Calculated properties

Calculations on the reaction 12 ScSi(s) + [Sc(N(CH3)2)3]2(g) → 8 ScH2(s) + 6 ScN(s) + 12 SiC(s) + 10 H2(g) with r2SCAN+rVV10//rev-vdW-DF2 (remark: this method missed its lab check, putting depositions too far uphill) yield an electronic energy of reaction of -20.47 eV, a Δ_rG at 200 °C, p_i = 1 bar for every gas of -27.03 eV, a Δ_rG at 300 °C, p_i = 1 bar for every gas of -27.61 eV and a Δ_rG at 400 °C, p_i = 1 bar for every gas of -28.22 eV.

With optB88-vdW//rev-vdW-DF2, we obtain for the reaction Ti(CH3)Cl3(g) + 7 SiH3Cl(g) → TiSi2(s) + 5 SiCl2(g) + 10 H2(g) + CH4(g) (remark: this method missed its lab check, putting depositions too far uphill) an electronic energy of reaction of 5.73 eV, a Δ_rG at 200 °C, p_i = 1 bar for every gas of 0.78 eV, a Δ_rG at 300 °C, p_i = 1 bar for every gas of -0.15 eV and a Δ_rG at 400 °C, p_i = 1 bar for every gas of -1.09 eV.

With optB88-vdW//rev-vdW-DF2, we obtain for the reaction 1/2 AlH3(N(CH3)3)(g) + 1/2 [Cu(Me-amd)]2(g) → Cu(s) + 1/2 AlH2(Me-amd)(g) + 1/2 HMe-amd(g) + 1/2 N(CH3)3(g) (HMe-amd: N,N'-dimethylacetamidine, Me-amd: N,N'-dimethylacetamidinate) (remark: this method missed its lab check, putting depositions too far uphill) an electronic energy of reaction of -0.84 eV, a Δ_rG at 200 °C, p_i = 1 bar for every gas of -1.30 eV, a Δ_rG at 300 °C, p_i = 1 bar for every gas of -1.40 eV and a Δ_rG at 400 °C, p_i = 1 bar for every gas of -1.49 eV.

With rev-vdW-DF2, we obtain for the reaction Ru(PhEt)(chd)(g) + 35/6 O3(g) → Ru(s) + C6H6(g) + 8 CO2(g) + 9/2 H2(g) + 3/2 H2O(g) (PhEt: ethylbenzene, chd: 1,3-cyclohexadiene) (remark: this method missed its lab check, putting depositions too far uphill) an electronic energy of reaction of -42.72 eV, a Δ_rG at 200 °C, p_i = 1 bar for every gas of -48.46 eV, a Δ_rG at 300 °C, p_i = 1 bar for every gas of -49.52 eV and a Δ_rG at 400 °C, p_i = 1 bar for every gas of -50.59 eV.

Calculations on the reaction 3 HfF4(g) + 4 NH3(g) → Hf3N4(s) + 12 HF(g) with r2SCAN+rVV10//rev-vdW-DF2 (remark: this method missed its lab check, putting depositions too far uphill) yield an electronic energy of reaction of 10.65 eV, a Δ_rG at 200 °C, p_i = 1 bar for every gas of 7.76 eV, a Δ_rG at 300 °C, p_i = 1 bar for every gas of 7.24 eV and a Δ_rG at 400 °C, p_i = 1 bar for every gas of 6.70 eV.

Calculations on the reaction 2 Ni(EtCp)2(g) + 3 Al(C2H5)3(g) → Ni2Al3(s) + 4 cyclo[C(CHCH3)CHCHCHCH](g) + 9 C2H4(g) + 13/2 H2(g) with r2SCAN+rVV10//rev-vdW-DF2 (remark: this method missed its lab check, putting depositions too far uphill) yield an electronic energy of reaction of 9.88 eV, a Δ_rG at 200 °C, p_i = 1 bar for every gas of -1.05 eV, a Δ_rG at 300 °C, p_i = 1 bar for every gas of -2.94 eV and a Δ_rG at 400 °C, p_i = 1 bar for every gas of -4.83 eV.

Calculations on the balanced reaction MoCl4(g) + 10/3 SiH3N(CH3)2(g) → MoSi2(s) + 4/3 SiCl3N(CH3)2(g) + 2 CH3NCH2(g) + 6 H2(g) with rev-vdW-DF2 (remark: this method missed its lab check, putting depositions too far uphill) yield an electronic energy of reaction of -1.99 eV, a Δ_rG at 200 °C, p_i = 1 bar for every gas of -4.94 eV, a Δ_rG at 300 °C, p_i = 1 bar for every gas of -5.45 eV and a Δ_rG at 400 °C, p_i = 1 bar for every gas of -5.97 eV.

Calculations on the reaction 1/3 Ru3(CO)12(g) + 3/2 AlH(CH3)2(g) → RuAl(s) + 1/2 Al(CH3)3(g) + 4 CO(g) + 3/2 CH4(g) with optB88-vdW//rev-vdW-DF2 (remark: this method missed its lab check, putting depositions too far uphill) yield an electronic energy of reaction of 0.37 eV, a Δ_rG at 200 °C, p_i = 1 bar for every gas of -2.24 eV, a Δ_rG at 300 °C, p_i = 1 bar for every gas of -2.77 eV and a Δ_rG at 400 °C, p_i = 1 bar for every gas of -3.28 eV.

Calculations on the reaction 2 Ru(Me-amd)2(CO)2(g) + 3 SiH3N(CH3)2(g) → Ru2Si3(s) + 4 CH3NCCH2(g) + 3 CH3NCH2(g) + 4 HCN(g) + 4 CO(g) + 12 H2(g) (Me-amd: N,N'-dimethylacetamidinate) with rev-vdW-DF2 (remark: this method missed its lab check, putting depositions too far uphill) yield an electronic energy of reaction of 18.83 eV, a Δ_rG at 200 °C, p_i = 1 bar for every gas of 1.42 eV, a Δ_rG at 300 °C, p_i = 1 bar for every gas of -1.60 eV and a Δ_rG at 400 °C, p_i = 1 bar for every gas of -4.65 eV.

With rev-vdW-DF2, we obtain for the reaction WO2Cl2(g) + 3/8 (CH3)2NNH2(g) → W(s) + 3/4 CO2(g) + 3/8 N2(g) + 2 HCl(g) + 1/2 H2O(g) (remark: this method missed its lab check, putting depositions too far uphill) an electronic energy of reaction of 1.63 eV, a Δ_rG at 200 °C, p_i = 1 bar for every gas of 0.03 eV, a Δ_rG at 300 °C, p_i = 1 bar for every gas of -0.25 eV and a Δ_rG at 400 °C, p_i = 1 bar for every gas of -0.55 eV.

Calculations on the reaction Ti(CH3CH(CH3)O)4(g) + NH3(g) → TiN(s) + 3 CH3C(CH3)O(g) + CH3CH2CH3(g) + 3/2 H2(g) + H2O(g) with r2SCAN+rVV10//rev-vdW-DF2 (remark: this method missed its lab check, putting depositions too far uphill) yield an electronic energy of reaction of 3.05 eV, a Δ_rG at 200 °C, p_i = 1 bar for every gas of -0.84 eV, a Δ_rG at 300 °C, p_i = 1 bar for every gas of -1.52 eV and a Δ_rG at 400 °C, p_i = 1 bar for every gas of -2.20 eV.

With RPBE//rev-vdW-DF2, we obtain for the reaction Co(EtCp)2(g) + 14 O2(g) → Co(s) + 14 CO2(g) + 9 H2(g) (remark: this method missed its lab check, putting depositions too far uphill) an electronic energy of reaction of -54.40 eV, a Δ_rG at 200 °C, p_i = 1 bar for every gas of -59.81 eV, a Δ_rG at 300 °C, p_i = 1 bar for every gas of -60.68 eV and a Δ_rG at 400 °C, p_i = 1 bar for every gas of -61.58 eV.